1. AlInO₃ in R3c, biaxially strained by +1% in the (101̄0) plane, cell otherwise fixed: GW (G0W0 from PBEsol) calculated minimum direct energy gap 3.724 eV
2. stannite HgCu₂SiTe₄ in I4̄2m, (001)-plane biaxial strain: -1.2%: DFT-PBEsol (remark: doubtful: the gap is so narrow that the bands may be crossed or inverted) calculated minimum direct energy gap 0.101 eV
3. Al₂GaInP₄ in Pm: DFT-r2SCAN calculated minimum direct energy gap 1.844 eV
4. Zn₃PbSe₂Te₂ in Cm, (010)-plane biaxial strain: -1.2%: PBE+D3 calculated minimum direct energy gap 1.357 eV
5. NbTaLi₂O₆ in R3̄, uniaxially strained by -3.6% along [0001]: DFT-PBEsol calculated minimum direct energy gap 2.864 eV
6. Mg4SeTe3 in P3m1: HSE06@PBE calculated minimum direct energy gap 2.702 eV
7. Sr2ZrSnO6 in P4/mmm: DFT-PBEsol calculated minimum direct energy gap 3.816 eV
8. HgCd₂S₂Se in P3m1: HSE03 calculated minimum direct energy gap 0.775 eV
9. CdZnTe2 in P-4m2, -1.5% uniaxial strain along [100]: GW (G0W0 from PBE) calculated minimum direct energy gap 1.607 eV
10. antifluorite Na₂Se, uniaxially strained by -1% along [001]: DFT-PBEsol calculated minimum direct energy gap 2.005 eV
11. Ga2B3N3P2 in Cm, at 5 GPa: WC calculated minimum direct energy gap 1.918 eV
12. PtHfSe₄, sheet: PBE0@PBE calculated minimum direct energy gap 1.966 eV
13. Sb₂Se₃ in Pnma, (100)-plane biaxial strain: -1%: PBE0@PBE calculated minimum direct energy gap 1.844 eV [lab value: unstrained Sb2Se3 (Pnma): smallest direct gap = 1.22 eV]
14. HfSrS₃ in P3m1: DFT-r2SCAN calculated minimum direct energy gap 1.784 eV
15. BiLi₃S₃ in R3c: HSE03 calculated minimum direct energy gap 3.388 eV
16. rutile GeO2 in P42/mnm, -3% biaxial strain in the (001) plane, other dimensions held: HSE06@PBE calculated minimum direct energy gap 3.687 eV [lab value: unstrained GeO2 (rutile, P42/mnm): band gap = 4.68 eV]